Computed values

According to DFT (PBEsol), ZrWC (P3m1) has a compression modulus of 231 GPa.
According to DFT (PBEsol), YGaN<sub>2</sub> (P3m1) (-2.25% biaxial strain in the (11-20) plane) has a compression modulus of 137 GPa.
According to r2SCAN meta-GGA, gamma-titanium monoaluminide has a compression modulus of 121 GPa. In the lab, TiAl (γ, P4/mmm) shows a bulk modulus of 111 GPa.
According to DFT-LDA, Heusler TiNi<sub>2</sub>Ga has a compression modulus of 205 GPa.
At the DFT (PBEsol) level, Ta<sub>2</sub>WCu (P4/mmm) shows a compression modulus of 225 GPa.
According to DFT (PBEsol), zinc-blende boron monophosphide (F-43m) (+2.25% shear strain between [110] and [001]) has a compression modulus of 169 GPa. Experimentally, unstrained BP (F-43m) has a bulk modulus of 172 GPa.
According to DFT (PBEsol), Al<sub>6</sub>PN<sub>5</sub> (P31m) has a compression modulus of 172 GPa.
According to PET-MAD-S 1.6 (machine-learned potential), NbMo<sub>2</sub> (P-3m1) has a compression modulus of 164 GPa.
At the PET-OMAD-S (machine-learned potential) level, ordered Ba<sub>0.75</sub>Sr<sub>0.25</sub>F<sub>2</sub> (Pm-3m) shows a compression modulus of 59 GPa.
According to PET-OMAD-S (machine-learned potential), CaPd<sub>2</sub>Si<sub>2</sub> (I4/mmm) has a compression modulus of 109 GPa.
At the DFT (PBEsol) level, rock-salt TiN (Fm-3m) (at 7.5 GPa) shows a compression modulus of 334 GPa. In the lab, TiN (rock-salt, Fm-3m) at ambient pressure shows a bulk modulus of 318 GPa.
According to PET-OMAD-S (machine-learned potential), LuIn<sub>3</sub> (Pm-3m) has a compression modulus of 63 GPa.
According to PET-OMAD-S (machine-learned potential), Ca<sub>2</sub>MoWO<sub>8</sub> (I-4) has a compression modulus of 82 GPa.
According to DFT (PBEsol), 2H-carborundum (P6<sub>3</sub>mc) (-1.6% biaxial strain in the (11-20) plane) has a compression modulus of 246 GPa. Measurements on unstrained SiC (β (cubic), F-43m) find a bulk modulus of 224 GPa.
According to DFT (PBEsol), NaInSe<sub>2</sub> (R-3m) (at 2 GPa) has a compression modulus of 51 GPa.
At the DFT (PBEsol) level, HfAu2In (Fm-3m) shows a compression modulus of 149 GPa.